First-principles data

trigonal ordered Ga0.5Al0.5N (P3m1, no. 156) (+2% [0001] uniaxial strain, lateral dimensions fixed) was studied in DFT (LDA), where its hole mass (harmonic mean over directions) equals 0.596 m_e, its energy relative to the unstrained cell equals 5.358 meV/atom and its uniaxial stress, positive in tension equals 7.928 GPa.